First-principles data

MoFeSi2 (molybdenum iron silicide) [#4] / r2SCAN meta-GGA / density 6.63 g cm⁻³ / energy relative to the most stable decomposition products 146 meV per atom / E_coh 5.14 eV/atom / Fermi-level density of states 0.46 per eV per atom
Sr7Bi2Sn23O32 (strontium bismuth tin oxide) [#1] / r2SCAN meta-GGA / density 5.90 g cm⁻³ / energy relative to the most stable decomposition products 119 meV per atom
CoHf29N40 (cobalt hafnium nitride) [#12] / r2SCAN meta-GGA / density 10.57 g cm⁻³ / energy relative to the most stable decomposition products 47 meV per atom / E_coh 7.21 eV/atom
Sr2AlSi2O6N [#113] / r2SCAN meta-GGA / density 3.82 g cm⁻³ / energy relative to the most stable decomposition products -17 meV per atom / E_coh 6.21 eV/atom
Sc2ZrRu2CuAg [I4mm] / r2SCAN meta-GGA / density 7.85 g cm⁻³ / energy relative to the most stable decomposition products 13 meV per atom / E_coh 5.25 eV/atom / Fermi-level density of states 0.34 per eV per atom
Sc4Zr5W2C8 (scandium zirconium tungsten carbide) [#12] / r2SCAN meta-GGA / density 6.20 g cm⁻³ / energy relative to the most stable decomposition products 104 meV per atom / E_coh 7.06 eV/atom / Fermi-level density of states 0.33 per eV per atom
PbO2 (lead oxide) [#164] / r2SCAN meta-GGA / density 8.73 g cm⁻³ / energy relative to the most stable decomposition products 148 meV per atom / E_coh 3.65 eV/atom [experiment: PbO2 (P42/mnm): cohesive energy = 970.7 kJ/mol, or 3.354 eV per atom (298 K); PbO2 (plattnerite (tetragonal), P42/mnm): density = 9.4 g/cm³]
CeSn3O8 (cerium tin oxide) [#13] / r2SCAN meta-GGA / density 6.89 g cm⁻³ / energy relative to the most stable decomposition products 45 meV per atom / E_coh 5.33 eV/atom
Ti5Re3OsPd [Pm] / r2SCAN meta-GGA / density 12.13 g cm⁻³ / energy relative to the most stable decomposition products 0 meV per atom / E_coh 6.42 eV/atom / Fermi-level density of states 0.36 per eV per atom
Ca3CdZnAs2S2 [#10] / r2SCAN+rVV10 / density 4.18 g cm⁻³ / energy relative to the most stable decomposition products 30 meV per atom / E_coh 3.94 eV/atom
Ti3N2 (titanium nitride) [#71] / r2SCAN meta-GGA / density 5.03 g cm⁻³ / energy relative to the most stable decomposition products 4 meV per atom / E_coh 6.39 eV/atom / Fermi-level density of states 0.46 per eV per atom
Pd17Se15 (palladium selenide) [#221] / r2SCAN meta-GGA / density 8.13 g cm⁻³ / energy relative to the most stable decomposition products -5 meV per atom / E_coh 3.74 eV/atom / Fermi-level density of states 0.43 per eV per atom [experiment: density = 8.33 g/cm³ (palladseite, calculated from X-ray cell)]
Ni2GeSb [Pmmn] / r2SCAN meta-GGA / density 8.40 g cm⁻³ / energy relative to the most stable decomposition products 27 meV per atom / E_coh 4.16 eV/atom / Fermi-level density of states 0.57 per eV per atom
AgTiO2F [I4/mcm] / r2SCAN meta-GGA / density 5.98 g cm⁻³ / energy relative to the most stable decomposition products 99 meV per atom / E_coh 5.20 eV/atom
BaSr9Be4Ti2N12 [P4/nmm] / r2SCAN meta-GGA / density 4.33 g cm⁻³ / energy relative to the most stable decomposition products 27 meV per atom
Ni3Cu2 intermetallic [#12] / r2SCAN meta-GGA / density 9.28 g cm⁻³ / energy relative to the most stable decomposition products 26 meV per atom / E_coh 4.32 eV/atom / Fermi-level density of states 0.76 per eV per atom
Y12Co35AuB24 (yttrium cobalt gold boride) [#65] / r2SCAN meta-GGA / density 7.60 g cm⁻³ / energy relative to the most stable decomposition products 62 meV per atom / E_coh 5.48 eV/atom / Fermi-level density of states 0.24 per eV per atom
KSr2LaGe2Se2S6 [#11] / DFT (PBEsol) / density 3.91 g cm⁻³ / energy relative to the most stable decomposition products 12 meV per atom
MgNi3N (magnesium nickel nitride) [#221] / r2SCAN meta-GGA / density 6.61 g cm⁻³ / energy relative to the most stable decomposition products 107 meV per atom / E_coh 4.29 eV/atom / Fermi-level density of states 0.58 per eV per atom
CaCu3O4 (calcium copper oxide) [#223] / r2SCAN+U+rVV10 / density 5.76 g cm⁻³ / energy relative to the most stable decomposition products -15 meV per atom
NaCoP (sodium cobalt phosphide) [#129] / r2SCAN meta-GGA / density 3.97 g cm⁻³ / energy relative to the most stable decomposition products -1 meV per atom / E_coh 3.56 eV/atom / Fermi-level density of states 0.42 per eV per atom
Co6GeSi [#166] / r2SCAN meta-GGA / density 8.60 g cm⁻³ / energy relative to the most stable decomposition products 19 meV per atom / E_coh 4.74 eV/atom / Fermi-level density of states 0.73 per eV per atom
ErCuO2 (erbium copper oxide) [#166] / r2SCAN meta-GGA / density 7.38 g cm⁻³ / energy relative to the most stable decomposition products 26 meV per atom
Mg2CdZnSe4 (magnesium cadmium zinc selenide) [#121] / r2SCAN+rVV10 / density 4.39 g cm⁻³ / energy relative to the most stable decomposition products 20 meV per atom / E_coh 3.29 eV/atom
ZnIn6Al2SnN10 [#1] / r2SCAN meta-GGA / density 6.34 g cm⁻³ / energy relative to the most stable decomposition products 39 meV per atom / E_coh 4.07 eV/atom
Li4Ir3Al5 intermetallic [#44] / r2SCAN meta-GGA / density 7.59 g cm⁻³ / energy relative to the most stable decomposition products -4 meV per atom / E_coh 4.51 eV/atom / Fermi-level density of states 0.34 per eV per atom
PdGe (palladium germanide) [#129] / DFT (PBEsol) / density 9.68 g cm⁻³ / energy relative to the most stable decomposition products 48 meV per atom / Fermi-level density of states 0.19 per eV per atom
BaSi2 (barium silicide) [#227] / r2SCAN+rVV10 / density 3.71 g cm⁻³ / energy relative to the most stable decomposition products 422 meV per atom / E_coh 4.00 eV/atom / Fermi-level density of states 0.26 per eV per atom [experiment: BaSi2 (orthorhombic BaSi2 type, Pnma): density = 3.68 g/cm³]
Cd8Zn23InNTe31 [#1] / HSEsol / density 5.85 g cm⁻³ / energy relative to the most stable decomposition products 29 meV per atom
VO2F·H2O [#7] / r2SCAN+rVV10 / density 3.11 g cm⁻³ / E_coh 4.71 eV/atom
La32CTe23 [#82] / r2SCAN meta-GGA / density 6.92 g cm⁻³ / energy relative to the most stable decomposition products 63 meV per atom / E_coh 4.77 eV/atom / Fermi-level density of states 0.43 per eV per atom
Sn2SeS [#8] / optB86b-vdW / density 5.61 g cm⁻³ / energy relative to the most stable decomposition products 13 meV per atom